At the optB86b-vdW level, Hf2CN [P2/m] (remark: doubtful: it includes the strain energy of another functional's geometry) shows a formation energy of -1.6 eV per atom.